DFT results

At the r²SCAN+rVV10 level, silver at a substitutional site (site 4 of 4) in Mn (I-43m) (1/29 substitution) (remark: doubtful: it includes the strain energy of another functional's geometry) shows a ΔE_sub of 1.75 eV. According to DFT-PBEsol, a nickel dopant on a silicon site in ε-CoSi (1/16 substitution) (remark: doubtful) has a ΔE_sub of 1.98 eV.